Formula	Symmetry	System	Theory	Remark	Result
CaF2	Fm-3m	interstitial Ta	HSE06 hybrid DFT	this charge state isn't settled	distance from the Ta atom to its nearest neighbour, F (charge -1) 2.13 Å
α-AlF3	R-3c	Ta on Al's site	HSE06 hybrid DFT	-	distance from the Ta atom to its nearest neighbour, F (charge +2) 1.89 Å; displacement of the Ta atom from the lattice site (charge +2) 0.00 Å; distance from the Ta atom to its nearest neighbour, F (charge +1) 1.94 Å; displacement of the Ta atom from the lattice site (charge +1) 0.01 Å; distance from the Ta atom to its nearest neighbour, F (charge 0) 2.03 Å; displacement of the Ta atom from the lattice site (charge 0) 0.00 Å